DFT results

C impurity at the bcc-W Σ11(332)[11̄0] STGB (areal solute density 1/0.94 nm⁻²) was studied in PBEsol (remark: only its sign in r2SCAN was checked against measurements), where its solute-induced change in the work of separation per solute atom in the Rice-Wang model, solute staying where cleavage leaves it (negative = embrittling) equals 0.79 eV. Within r2SCAN, indium at the Σ13 (510)[001] symmetric tilt boundary of face-centered cubic Cu (areal solute density 1/0.98 nm⁻²) (remark: only its sign was checked against measurements) is found to have a change in ideal work of separation per segregant atom, Rice-Wang thermodynamic model, segregant at its most favourable site on either fracture surface (negative if embrittling) of -0.14 eV and a segregation-induced change in ideal work of fracture per unit area, solute at its most stable site on either fracture surface of -0.02 J/m^2. Cu_Si substitutional defect at the coincidence-site interface of tetragonal-phase WSi₂(110) and Ta-terminated WC-structured TaN(0001) (A = 0.71 nm² per solute, coincidence lattice of 4:9 surface meshes, azimuthal rotation 0.2°, TaN strained by 3.1% and 2.3%) was studied in RPBE (remark: the same calculation in r2SCAN missed its lab check; an idealized interface, with no sites tried inside the TaN; the conductor would break within itself first), where its Rice-Wang strengthening energy per solute atom (positive = strengthening, negative = embrittling), solute remaining on the TaN surface equals 0.48 eV. Mo(110)/bcc-Ta(110) (coincidence interface, interfacial solute: V) (A = 0.63 nm² per solute, coincidence lattice of 9:8 surface meshes, azimuthal rotation 19.5°, Ta strained by 1.1% and 1.1%) was studied in r2SCAN (remark: this method missed its lab check; an idealized interface, with no sites tried inside the Ta; an atom of the conductor has entered the other material), where its change in ideal work of separation per segregant atom, Rice-Wang thermodynamic model, segregant on the Ta fracture surface (negative if embrittling) equals 0.99 eV and its ΔW_sep (solute on the Ta fracture surface) equals 0.25 J/m^2. Ru-site Co at the commensurate RuAl(110)/TiN(111) heterointerface, N-terminated on the TiN side (A = 1.64 nm² per solute, coincidence lattice of 13:21 surface meshes, azimuthal rotation 11.3°, TiN strained by 1.7% and -1.2%) was studied in RPBE (remark: the same calculation in r2SCAN missed its lab check; an idealized interface, with no sites tried inside the TiN), where its Rice-Wang strengthening energy per solute atom (positive = strengthening, negative = embrittling), solute remaining on the TiN surface equals 0.62 eV. Within r2SCAN, Ti solute at the Σ5(310)[001] STGB in fcc Al (areal solute density 1/1.01 nm⁻²) (remark: only its sign was checked against measurements; may depend on the cell's size) is found to have a change in ideal work of separation per segregant atom, Rice-Wang thermodynamic model, segregant at its most favourable site on either fracture surface (negative if embrittling) of 0.09 eV and a segregation-induced change in ideal work of fracture per unit area, solute at its most stable site on either fracture surface of 0.01 J/m^2. Na at the coincidence interface of Cu(111) with β-Si3N4(0001) (one solute atom per 0.50 nm², matched at 9:1 surface cells, rotated by 0°, Si3N4 strained by -0.3% and -0.3%) was studied in PBEsol (remark: the same calculation in r2SCAN missed its lab check; an idealized interface, with no sites tried inside the Si3N4; the conductor would break within itself first; the fracture surfaces are metastable), where its change in ideal work of separation per segregant atom, Rice-Wang thermodynamic model, segregant on the Cu fracture surface (negative if embrittling) equals -1.83 eV. Within r2SCAN, La at the Σ7 (321)[-111] symmetric tilt grain boundary in bcc Mo (one solute atom per 0.93 nm²) (remark: only its sign was checked against measurements) is found to have a change in ideal work of separation per segregant atom, Rice-Wang thermodynamic model, segregant at its most favourable site on either fracture surface (negative if embrittling) of -2.74 eV and a segregation-induced change in ideal work of fracture per unit area, solute at its most stable site on either fracture surface of -0.47 J/m^2. Zn substituting for Ti at the (131) twin boundary in C54 TiSi2 (one solute atom per 0.73 nm², with a the shortest axis and c the longest) was studied in r2SCAN (remark: not checked against measurements), where its change in ideal work of separation per segregant atom, Rice-Wang thermodynamic model, segregant at its most favourable site on either fracture surface (negative if embrittling) equals -1.87 eV, its segregation-induced change in ideal work of fracture per unit area, solute at its most stable site on either fracture surface equals -0.41 J/m^2 and its surface binding energy of the solute with respect to a substitutional site in bulk TiSi₂, most stable site on either fracture surface, negative for binding equals -2.54 eV. Within PBEsol, B sitting interstitially at the (211) twin boundary in MoSi₂ (C11b structure) (areal solute density 1/0.85 nm⁻²) (remark: not checked against measurements) is found to have a change in ideal work of separation per segregant atom, Rice-Wang thermodynamic model, segregant at its most favourable site on either fracture surface (negative if embrittling) of -0.85 eV. Within PBEsol, Ru at the Σ3 (111)[1-10] symmetric tilt grain boundary in fcc Ir (one solute atom per 0.77 nm²) (remark: only its sign in r2SCAN was checked against measurements) is found to have a change in ideal work of separation per segregant atom, Rice-Wang thermodynamic model, segregant at its most favourable site on either fracture surface (negative if embrittling) of -0.05 eV. Within RPBE, W at the Cu(111)/TaN(0001) coincidence interface with Ta-terminated WC-type TaN (A = 0.66 nm² per solute, coincidence lattice of 4:3 surface meshes, azimuthal rotation 30°, TaN strained by -0.6% and -0.6%) (remark: the same calculation in r2SCAN missed its lab check; an idealized interface, with no sites tried inside the TaN; the conductor would break within itself first) is found to have a Rice-Wang strengthening energy per solute atom (positive = strengthening, negative = embrittling), solute remaining on the TaN surface of 0.58 eV. Zr at the Rh(111)/TiN(111) coincidence interface with Ti-terminated TiN (A = 1.00 nm² per solute, coincidence lattice of 16:13 surface meshes, azimuthal rotation 13.9°, TiN strained by -0.4% and -0.4%) was studied in PBEsol (remark: the same calculation in r2SCAN missed its lab check; an idealized interface, with no sites tried inside the TiN; the conductor would break within itself first), where its change in ideal work of separation per segregant atom, Rice-Wang thermodynamic model, segregant on the Rh fracture surface (negative if embrittling) equals -0.39 eV. Zr at the Ir(111)/TiN(111) coincidence interface with Ti-terminated TiN (A = 1.02 nm² per solute, coincidence lattice of 16:13 surface meshes, azimuthal rotation 13.9°, TiN strained by 0.8% and 0.8%) was studied in PBEsol (remark: the same calculation in r2SCAN missed its lab check; an idealized interface, with no sites tried inside the TiN; the conductor would break within itself first), where its Rice-Wang strengthening energy per solute atom (positive = strengthening, negative = embrittling), solute remaining on the TiN surface equals 3.12 eV. Within PBEsol, Sn at the W(001)/TiN(001) coincidence interface (A = 0.80 nm² per solute, coincidence lattice of 8:9 surface meshes, azimuthal rotation 45°, TiN strained by -0.2% and -0.2%) (remark: the same calculation in r2SCAN missed its lab check; an idealized interface, with no sites tried inside the TiN) is found to have a change in ideal work of separation per segregant atom, Rice-Wang thermodynamic model, segregant on the W fracture surface (negative if embrittling) of -2.37 eV. Within RPBE, Ag-segregated Cu(111)/W(110) coincidence interface (A = 1.11 nm² per solute, coincidence lattice of 10:8 surface meshes, azimuthal rotation 5.3°, W strained by -0.3% and -2.3%) (remark: the same calculation in r2SCAN missed its lab check; an idealized interface, with no sites tried inside the W; the conductor would break within itself first) is found to have a change in ideal work of separation per segregant atom, Rice-Wang thermodynamic model, segregant on the W fracture surface (negative if embrittling) of -0.63 eV. Sb substituting for Si at the coincidence interface of Si-terminated CoSi2(111) with Ta-terminated WC-type TaN(0001) (one solute atom per 0.86 nm², matched at 7:12 surface cells, rotated by 10.9°, TaN strained by -2.2% and -2.2%) was studied in PBEsol (remark: the same calculation in r2SCAN missed its lab check; an idealized interface, with no sites tried inside the TaN; the conductor would break within itself first), where its Rice-Wang strengthening energy per solute atom (positive = strengthening, negative = embrittling), solute remaining on the CoSi₂ surface equals -1.95 eV. Within RPBE, Mn substituting for Si at the coincidence interface of tetragonal MoSi₂(110) with Ti-terminated TiN(111) (A = 0.71 nm² per solute, coincidence lattice of 4:9 surface meshes, azimuthal rotation 0.1°, TiN strained by 0.9% and 0.6%) (remark: the same calculation in r2SCAN missed its lab check; an idealized interface, with no sites tried inside the TiN; the conductor would break within itself first) is found to have a Rice-Wang strengthening energy per solute atom (positive = strengthening, negative = embrittling), solute remaining on the MoSi₂ surface of -0.90 eV. Within RPBE, H segregant at the Σ11 (113)[11̄0] STGB in fcc Au (areal solute density 1/0.71 nm⁻²) (remark: only its sign in r2SCAN was checked against measurements) is found to have a solute-induced change in the work of separation per solute atom in the Rice-Wang model, solute staying where cleavage leaves it (negative = embrittling) of -0.42 eV. Within PBEsol, Co substituting for Ni at the Σ9 (221)[11̄0] symmetric tilt grain boundary in CsCl-type NiAl (areal solute density 1/0.74 nm⁻²) (remark: not checked against measurements; the cut leaves faces that lie above the crystal's plain ones) is found to have a change in ideal work of separation per segregant atom, Rice-Wang thermodynamic model, segregant at its most favourable site on either fracture surface (negative if embrittling) of -0.08 eV. P at the Ir(111)/TaN(0001) coincidence interface with N-terminated WC-type TaN (A = 1.02 nm² per solute, coincidence lattice of 16:13 surface meshes, azimuthal rotation 13.9°, TaN strained by 2.7% and 2.7%) was studied in r2SCAN (remark: this method missed its lab check; an idealized interface, with no sites tried inside the TaN; the fracture surfaces are metastable), where its Rice-Wang strengthening energy per solute atom (positive = strengthening, negative = embrittling), solute remaining on the TaN surface equals 0.27 eV and its solute-induced change in the work of separation per unit area, with the solute left on the TaN fracture surface equals 0.04 J/m^2. Mg segregated at the Σ7 (321)[1̄11] symmetric tilt grain boundary in fcc Rh (areal solute density 1/0.81 nm⁻²) was studied in RPBE (remark: only its sign in r2SCAN was checked against measurements), where its change in ideal work of separation per segregant atom, Rice-Wang thermodynamic model, segregant at its most favourable site on either fracture surface (negative if embrittling) equals -0.78 eV. Rh at the coincidence interface of Cu(111) with bcc Ta(110) (one solute atom per 0.78 nm², matched at 14:10 surface cells, rotated by 10.2°, Ta strained by 3.1% and -2.7%) was studied in r2SCAN (remark: this method missed its lab check; an idealized interface, with no sites tried inside the Ta; the conductor would break within itself first), where its change in ideal work of separation per segregant atom, Rice-Wang thermodynamic model, segregant on the Ta fracture surface (negative if embrittling) equals -0.17 eV and its ΔW_sep (solute on the Ta fracture surface) equals -0.04 J/m^2. Within PBEsol, P at the coincidence boundary between Cu (111) and hexagonal wurtzite AlN (0001) terminated by Al (A = 0.72 nm² per solute, coincidence lattice of 13:9 surface meshes, azimuthal rotation 13.9°, AlN strained by -2.2% and -2.2%) (remark: the same calculation in r2SCAN missed its lab check; an idealized interface, with no sites tried inside the AlN; the conductor would break within itself first) is found to have a change in ideal work of separation per segregant atom, Rice-Wang thermodynamic model, segregant on the Cu fracture surface (negative if embrittling) of -0.16 eV.